Computed values

compound  space group  system  method  remark  result
adsorbate-free Mo(110)  -  band of the in-plane vibration of H bonded to three Mo (the lower in wavenumber of 2 such; one mode per cell) at the reacting site after the step NMe2* → MeN=CH2* + H* (earlier: NMe2 is adsorbed alone), simulation cell of 1.1 nm²  r²SCAN+rVV10  such values missed their lab check in r2SCAN+rVV10; the product may have lower forms  harmonic wavenumber 742 cm-1; harmonic wavenumber with D in place of H 525 cm-1
α-cristobalite SiO2(101) with 4.9 single silanols per nm²  -  band of the Ge-O stretch of OH bonded to Ge (one mode per cell) at the reacting site before the step Ge-O-H* + HfCl4 → Ge-O-HfCl3* + HCl (earlier: GeCl4 binds at O-H and loses Cl as HCl, then H2O replaces the grafted group's Cl with OH, releasing HCl (three times)), 1.6 nm² cell  r²SCAN+rVV10  such values missed their lab check in r2SCAN+rVV10  harmonic wavenumber 732 cm-1; harmonic wavenumber with D in place of H 720 cm-1
w-aluminum nitride  -  Zr_Al-Hᵢ complex, charge -1, Cs symmetry, local vibrational mode: the highest of 3, mainly a stretch of Zr-H  HSE06 at r²SCAN's lattice  -  harmonic wavenumber 1877 cm-1
monoclinic ZrO2  P21/c  Ga on Zr's site next to N on O's site, charge +4, at a 3-fold site of O, C1 symmetry, local vibrational mode: the 3rd highest of 3  RPBE at r²SCAN's lattice  its lab check passed, but had no case like this; the structure may be metastable in r2SCAN; may lie within the host's longitudinal optical band  harmonic wavenumber 807 cm-1
zinc-blende gallium arsenide  F4̄3m  Be_Ga-O_As complex, charge 0, C3v symmetry, local vibrational mode: the highest of 3, 2-fold degenerate  RPBE at r²SCAN's lattice  -  harmonic wavenumber (64-site cell, one k-point) 586 cm-1
amorphous InGaZnO₄ surface model (OH coverage = 6.9 nm⁻²)  -  band of the O-H stretch of weakly hydrogen-bonded OH bonded to Ga and W (one mode per cell) at the reacting site after the step O-H* + WF6 → O-WF5* + HF, simulation cell of 1.2 nm²  PBEsol  such values missed their lab check in r2SCAN+rVV10; one small patch, and a learned potential made the glass; the product may have lower forms  harmonic wavenumber 3515 cm-1
4H-silicon carbide  P6₃mc  P_Si-S_C complex, 4H polytype, charge +1, Cs symmetry, local vibrational mode: the 2nd highest of 3, mostly of atoms other than the defect's P, in a phonon gap  PBEsol at r²SCAN's lattice  its lab check passed, but had no case like this  harmonic wavenumber 677 cm-1
bare Ru(0001)  -  band of the symmetric Ru-Ti stretch of Ti bonded to two Cl and four Ru (mixed with the symmetric Ti-Cl stretch of Cl bonded to Ru and Ti; one mode per cell) at the reacting site before the step TiCl2* → TiCl* + Cl* (earlier: TiCl4 dissociates at its bond to Cl, then the fragment gives Cl to the face), 1.0 nm² cell  r²SCAN+rVV10  such values missed their lab check in r2SCAN+rVV10  harmonic wavenumber 317 cm-1
bare GaN(101̄0)  -  band of the antisymmetric C-H stretch of CH3 bonded to N (the 2nd highest in wavenumber of 3 such; 12 modes per cell) at the reacting site after the step Hf(NMe2)4 → Hf(NMe2)3* + NMe2*, simulation cell of 1.0 nm²  rev-vdW-DF2  the product may have lower forms  harmonic wavenumber (intensity-weighted mean) 2924 cm-1
cubic boron arsenide  -  Be_B-Hᵢ complex, charge 0, Cs symmetry, local vibrational mode: the 3rd highest of 5  PBEsol at r²SCAN's lattice  may lie within the host's longitudinal optical band  harmonic wavenumber (64-site cell, one k-point) 738 cm-1
Si₀.₅Ge₀.₅(100) decorated with OH on each dimer's Si atom and H on its Ge atom, zigzag along the row  -  band of the Ge-H stretch of GeH bonded to Ge and two Si (one mode per cell) at the reacting site after the step O-H* + Hf(NMe2)4 → O-Hf(NMe2)3* + HNMe2, simulation cell of 1.2 nm²  PBEsol  one random arrangement of the alloy; the product may have lower forms  harmonic wavenumber 1951 cm-1
ordered Hf₀.₅Zr₀.₅O₂  Pc  Al_Hf-N_O complex, polar orthorhombic phase, Hf and Zr in alternate (001) planes, charge +3, at a 3-fold site of O, C1 symmetry, local vibrational mode: the 2nd highest of 2, an asymmetric O-N-O stretch  HSE06 at r²SCAN's lattice  its lab check passed, but had no case like this  harmonic wavenumber 1059 cm-1
hydroxylated α-Al2O3(1-102), with 4.1 terminal OH and 4.1 bridging OH per nm²  -  band of the bend of OH bonded to Al (one mode per cell) at the reacting site before the step O-H* + SiMe3(NMe2) → O-SiMe3* + HNMe2, 1.2 nm² cell  PBEsol  such values missed their lab check in r2SCAN+rVV10  harmonic wavenumber 746 cm-1
bixbyite indium oxide  Ia3̄  Mo_In-N_O complex, charge +2, C1 symmetry, local vibrational mode: the highest of 4 found about its light atoms, mainly a stretch of Mo-N  r2SCAN  its lab check passed, but had no case like this  harmonic wavenumber 920 cm-1; harmonic wavenumber (¹⁵N in place of ¹⁴N at the defect's N) 894 cm-1
β-Si₃N₄(0001) with NH₂ and NH coverages of 6.0 and 6.0 nm⁻²  -  band of the symmetric C-H stretch of CH3 bonded to C (one mode per cell) at the reacting site after the step N-H* + Ru(EtCp)(dmpd) → N-Ru(EtCp)* + Hdmpd (dmpd = 2,4-dimethylpentadienyl), simulation cell of 1.5 nm²  rev-vdW-DF2  such values missed their lab check in r2SCAN+rVV10; the product may have lower forms  harmonic wavenumber 2934 cm-1
adsorbate-free Rh(111)  -  gain peak (mostly the umbrella of CH3 bonded to Al) in the infrared difference spectrum (after less before, reacting groups only, field normal to the surface, 20 cm-1 line width) of the step AlMe3 → AlMe2* + Me*, simulation cell of 1.0 nm²  r²SCAN+rVV10  such values missed their lab check in r2SCAN+rVV10; the product may have lower forms  harmonic wavenumber 1192 cm-1